Calculated properties

With r2SCAN+rVV10, we obtain for C4H7LiO2 [P21/c] an elastic constant (C11) of 22.7 GPa, an elastic constant (C12) of 9.4 GPa, an elastic constant (C13) of 10.6 GPa, an elastic constant (C22) of 28.9 GPa, an elastic constant (C23) of 10.2 GPa and an elastic constant (C33) of 15.6 GPa. Calculations on Ag1 Ga1 Ge1 S4 [P1] with r2SCAN yield an elastic constant (C24) of 1.2 GPa, an elastic constant (C25) of 1.0 GPa, an elastic constant (C26) of -5.8 GPa, an elastic constant (C34) of -2.2 GPa, an elastic constant (C35) of 0.2 GPa and an elastic constant (C36) of 0.4 GPa. With r2SCAN, we obtain for Ga2 Pt5 Zn1 [Cmmm] an elastic constant (C44) of 114 GPa, an elastic constant (C55) of 75.6 GPa and an elastic constant (C66) of 93.7 GPa. With r2SCAN, we obtain for Zr2NbRu3 [Cmmm] an elastic constant (C11) of 300 GPa, an elastic constant (C12) of 167 GPa, an elastic constant (C13) of 152 GPa, an elastic constant (C22) of 307 GPa, an elastic constant (C23) of 156 GPa and an elastic constant (C33) of 320 GPa. With r2SCAN, we obtain for Y3Cu4Si4 [Immm] an elastic constant (C11) of 224 GPa, an elastic constant (C12) of 73.3 GPa, an elastic constant (C13) of 55.2 GPa, an elastic constant (C22) of 207 GPa, an elastic constant (C23) of 51.6 GPa and an elastic constant (C33) of 233 GPa. Calculations on Nb1 Ni2 Se1 Te2 [P21/m] with r2SCAN+rVV10 yield an elastic constant (C11) of 40.0 GPa, an elastic constant (C12) of 26.5 GPa, an elastic constant (C13) of 29.0 GPa, an elastic constant (C22) of 83.8 GPa, an elastic constant (C23) of 33.1 GPa and an elastic constant (C33) of 99.3 GPa. With r2SCAN, we obtain for Mo1 O6 Sr3 [R-3] an elastic constant (C15) of 7.3 GPa. Calculations on P2 Sc3 [Pnma] with r2SCAN yield an elastic constant (C11) of 149 GPa, an elastic constant (C12) of 68.5 GPa, an elastic constant (C13) of 63.4 GPa, an elastic constant (C22) of 190 GPa, an elastic constant (C23) of 60.7 GPa and an elastic constant (C33) of 179 GPa. Calculations on SrGa2As2 [P2/m] with r2SCAN yield an elastic constant (C11) of 99.8 GPa, an elastic constant (C12) of 46.1 GPa, an elastic constant (C13) of 22.2 GPa, an elastic constant (C22) of 120 GPa, an elastic constant (C23) of 11.6 GPa and an elastic constant (C33) of 133 GPa. With r2SCAN, we obtain for Co2 Fe1 Mn1 [Imm2] an elastic constant (C11) of 283 GPa, an elastic constant (C12) of 127 GPa, an elastic constant (C13) of 118 GPa, an elastic constant (C22) of 356 GPa, an elastic constant (C23) of 52.6 GPa and an elastic constant (C33) of 325 GPa. Calculations on KH2PO2 [C2/c] with r2SCAN yield an elastic constant (C46) of -0.9 GPa. Calculations on Ca1 Ge2 Pd1 Rh1 [I-4m2] with r2SCAN yield an elastic constant (C11) of 154 GPa, an elastic constant (C12) of 63.6 GPa, an elastic constant (C13) of 88.3 GPa, an elastic constant (C33) of 159 GPa, an elastic constant (C44) of 50.7 GPa and an elastic constant (C66) of 36.2 GPa.